Computed values

Task: estimate the r²SCAN result for Zn2SnO4 (P4122) with substitutional Ta_Sn on 6.25% of Sn sites, 7.7×10²⁰ /cm³ (regularly spaced neutral dopants, constrained to the pristine r2SCAN cell, no SO coupling) (remark: the same calculation in HSE06 missed its lab check).
Answer: Burstein–Moss shift of the undoped host at the same electron concentration in the rigid-band approximation 0.963 eV, rigid-band conductivity effective mass of the pure host at the same free-electron density 0.399 m_e and bare plasma energy for the same number of electrons in the rigid bands of the undoped host 1.63 eV

Q: What does HSE06 give for an ordinary Si-O bond near the interface of HfSiO4 with Si(001) (0.1 Å into the Si from interface 1, the upper (001) face of Si against HfSiO4, total charge 0, reaction: Si-O + HF → Si-F + H-O) (remark: one path at one site in one model; an end point may not be fully relaxed; more than one step, with one saddle converged; not checked against measurements)?
A: The TS energy referenced to the separated reactants, neutral site and gas-phase HF is 1.46 eV.

Task: estimate the LAK + Landauer transport result for C solute at the bcc W Σ3 (110) twist boundary (solute in interstitial positions, 1.17 per nm² of boundary area) (remark: the same calculation in r2SCAN missed its lab check on pure metals' clean boundaries; the functionals differ widely on the added resistance; may not be converged).
Answer: RA_doped − RA_clean -0.45 fΩ m², specific resistance 1.62 fΩ m², average electron reflection coefficient 53.0 % and Landauer–Büttiker conductance per unit area 0.3280 ×10¹⁵ S/m²

Q: What does transition-state theory with Eckart tunneling on PBE0-D3(BJ)//ωB97X-D3(BJ) give for the gas-phase conversion of GeHF3 to GeF4 via protonolysis by HF with release of H2 (remark: the same calculation in ωB97M-V missed its lab check on rates)?
A: The decadic logarithm of the reaction rate constant in cm³ per molecule per second at 100 °C in the high-pressure limit is -33.3, the decadic logarithm of the reaction rate constant in cm³ per molecule per second at 200 °C in the high-pressure limit is -29.0, the decadic logarithm of the reaction rate constant in cm³ per molecule per second at 300 °C in the high-pressure limit is -26.2 and the decadic logarithm of the reaction rate constant in cm³ per molecule per second at 400 °C in the high-pressure limit is -24.2.

Q: What does r²SCAN give for the Ga(In)–V(In) complex in c-indium oxide (at In sites with 6 O neighbors (average 2.19 Å) and 6 O neighbors (average 2.19 Å), spin moment 2 μB in the +1 charge state and 1 μB in the 0 charge state) (remark: the same atoms are lower as another defect; such values missed their lab check)?
A: The free-to-bound emission linewidth at 0 K (electron capture in charge state +1) is 0.36 eV.

Q: What does detailed balance with unit sticking on rev-vdW-DF2 give for the SiCl3CH3 adsorbate on a Si/Ti-terminated (131) slab of C54-type TiSi2 (bulk axes a < b < c) (remark: this method missed its lab check on binding energies)?
A: The log₁₀ of the desorption rate coefficient in s⁻¹ at 200 °C is 6.7, the log₁₀ of the desorption rate coefficient in s⁻¹ at 300 °C is 8.3 and the log₁₀ of the desorption rate coefficient in s⁻¹ at 400 °C is 9.4.

Q: What does ωB97M-V/C-PCM//B3LYP-D4 give for Si–Si bond cleavage in SiH2(OH)-SiH3 (a cluster model of silicon) via acid hydrolysis with aqueous H3O⁺ (3 additional explicit H₂O, etchant at 1 mol L⁻¹, alternative pathway (associative) rather than the lowest found) (remark: this method missed its lab check; probably too high, as the hydronium must stay beside the bond)?
A: The ΔG‡(25 °C, largest rise from reactants or any earlier minimum) is 176.6 kJ mol⁻¹.

Task: estimate the HSE06 ΔSCF on r2SCAN+rVV10 geometries result for a Zn atom (in HOZn; bonded to O, and to 2 O of the surface) of the adsorbed product of the step O-ZnEt* + H2O → O-Zn(OH)* + C2H6 (earlier: ZnEt2 binds at O-H and loses Et as C2H6) on hydroxylated rutile SnO2(110) with 4.7 terminal and 4.7 bridging OH per nm² (θ = 0.78 nm⁻²) (remark: not checked against measurements; the product may have lower forms).
Answer: Zn 2p3/2 core-level shift vs. Zn bonded to 2 C in gas-phase diethylzinc -0.79 eV